Within PBE+D3, the (112̄0) facet of GeSi₃C₃Sn (P3m1, No. 156) (film thickness 6.7 Å) (remark: doubtful: it includes the strain energy of another functional's geometry) is found to have a surface energy of 1.21 J/m2.
Within r²SCAN, Ru2Cl3Br3 (Pm) (remark: doubtful) is found to have a density of states within about 0.4 eV of the Fermi level of 0.547 states/eV per atom.